First-principles data

r²SCAN gives orthorhombic tungsten trioxide (Pbcn) a calculated band gap E$_g$ of 2.01 eV. When WO3 (P21/c) is measured, the band gap is 2.6 eV.
r²SCAN predicts that trigonal Pr$_2$O$_2$(CN$_2$) (P-3m1) has an α$_h$ of 5.40, a polaron binding energy E$_p$ (holes) of 351 meV, a hole polaron effective mass of 22 m_e and an average LO phonon energy of 60 meV.
r²SCAN gives cubic ZrIrBi (F-43m) (T/K = 600) a median heat-carrier MFP of 34 nm, a median speed of heat-carrying phonons of 2.2 km/s and a median heat-carrier lifetime of 13 ps.
r²SCAN+rVV10 and r²SCAN gives KAsSe2 (Cc) a k²_max (thickness-shear mode) of 1.5 %, a maximum effective transverse piezoelectric coefficient e$_{31}$,f of 0.21 C/m² and a max. energy harvesting FoM of 0.53 GPa.